Simulation summary

We ran r²SCAN on a neutral Mg vacancy (site 2 of 3) in CaMg5Sc4 (P4/mmm) (40-atom cell) and found that its density of states N(E) averaged over approximately EF ± 0.4 eV is 1.001 states/eV per atom.
When a neutral Au interstitial in LaAu4Ga3 (P4/mmm) (32-atom cell) is calculated with r2SCAN+SOC, the density of states N(E) averaged over approximately EF ± 0.4 eV is 0.379 states/eV per atom.
We ran PBEsol on Sr2ScAg4Ge3 (P-4m2) and found that its density of states N(E) averaged over approximately EF ± 0.4 eV is 0.462 states/eV per atom.
When L12 Fe3Ni is calculated with r²SCAN, the density of states N(E) averaged over approximately EF ± 0.4 eV is 0.912 states/eV per atom, the electron spin polarization in an energy window around EF is -72.34 % and the maximum atom-resolved spin moment is 2.879 μB.
We ran rev-vdW-DF2 on TaNbC2 (R-3m) and found that its density of states N(E) averaged over approximately EF ± 0.4 eV is 0.349 states/eV per atom.
We ran BEEF-vdW on substitutional Cs on the Ba site (Cs_Ba) (site 2 of 2) in Ba6NO3F2 (C2/m) (substituted fraction x = 1/18) and found that its density of states N(E) averaged over approximately EF ± 0.4 eV is 0.169 states/eV per atom.
When substitutional Ta on the Sb site (Ta_Sb) (5-fold site) in Sb2AsS2 (C2/m) (substituted fraction x = 1/12) is calculated with rVV10, the density of states N(E) averaged over approximately EF ± 0.4 eV is 0.207 states/eV per atom.
When a neutral O interstitial in WC-type ZrSe (P-6m2) (54-atom cell) is calculated with r²SCAN, the density of states N(E) averaged over approximately EF ± 0.4 eV is 0.151 states/eV per atom.
We ran LDA on TiCoAgAl (P4mm) and found that its density of states N(E) averaged over approximately EF ± 0.4 eV is 0.879 states/eV per atom.
We ran r2SCAN+rVV10 on substitutional Ni on the Cu site (Ni_Cu) in MgPtCuIn (F-43m) (substituted fraction x = 1/8) and found that its density of states N(E) averaged over approximately EF ± 0.4 eV is 0.306 states/eV per atom.
When Mo substituting for Fe (site 1 of 2) in MnFe4Ni15 (P4/mmm) (25% Mo) is calculated with r2SCAN+rVV10, the density of states N(E) averaged over approximately EF ± 0.4 eV is 0.643 states/eV per atom, the electron spin polarization in an energy window around EF is -31.69 %, the total spin moment per cell is 22.27 μB and the maximum atom-resolved spin moment is 3.758 μB.
We ran MS0 on HfWCr4 (F-43m) and found that its density of states N(E) averaged over approximately EF ± 0.4 eV is 0.889 states/eV per atom.
When Ag3GeS4 (Pmn21) is calculated with LDA, the density of states N(E) averaged over approximately EF ± 0.4 eV is 0.593 states/eV per atom.
We ran r²SCAN on Sc2IrCrO8 (Cmmm) and found that its density of states N(E) averaged over approximately EF ± 0.4 eV is 0.291 states/eV per atom, its electron spin polarization in an energy window around EF is 60.14 % and its maximum atom-resolved spin moment is 1.387 μB.
When the neutral Ne interstitial (Ne_i) in Mg3Pt3In2 (P63/mcm) (32-atom supercell) is calculated with LDA, the density of states N(E) averaged over approximately EF ± 0.4 eV is 0.341 states/eV per atom.
When a neutral Zn vacancy (V_Zn) (site 1 of 3) in PtZn3 (C2/m) (32-atom supercell) is calculated with PBEsol, the density of states N(E) averaged over approximately EF ± 0.4 eV is 0.306 states/eV per atom.
We ran HSE06 on a neutral B vacancy (V_B) in Zr4BN3 (Pm-3m) (32-atom supercell) and found that its density of states N(E) averaged over approximately EF ± 0.4 eV is 0.260 states/eV per atom.
We ran r²SCAN on Mg2Pt3Al (Cmmm) and found that its density of states N(E) averaged over approximately EF ± 0.4 eV is 0.224 states/eV per atom.
We ran HSE06 on substitutional vanadium on the Sc site (next to 3 Se) in Sc7Co2Se2 (Imm2) (substituted fraction x = 1/21) and found that its density of states N(E) averaged over approximately EF ± 0.4 eV is 0.400 states/eV per atom, its electron spin polarization in an energy window around EF is -1.92 %, its total spin moment per cell is 0.339 μB and its maximum atom-resolved spin moment is 2.627 μB.
We ran PBEsol on Nb2WCo4Ag (Pmmm) and found that its density of states N(E) averaged over approximately EF ± 0.4 eV is 0.960 states/eV per atom.
We ran r2SCAN+D3(BJ)-ATM+SOC on a neutral Ti-on-In antisite defect (Ti_In) in Hf2TiInC (P4/mmm) (30-atom supercell) and found that its density of states N(E) averaged over approximately EF ± 0.4 eV is 0.640 states/eV per atom.
When Se substituting for P in TaNb3As2P2 (C2) (25% Se) is calculated with PBEsol, the density of states N(E) averaged over approximately EF ± 0.4 eV is 0.303 states/eV per atom.
When Nb3Te4 (P63/m) is calculated with HSE06, the density of states N(E) averaged over approximately EF ± 0.4 eV is 0.278 states/eV per atom.
We ran PBEsol on a neutral Sc vacancy (V_Sc) (14-fold site) in Sc3Ru4Si (P4/mmm) (32-atom supercell) and found that its density of states N(E) averaged over approximately EF ± 0.4 eV is 0.826 states/eV per atom.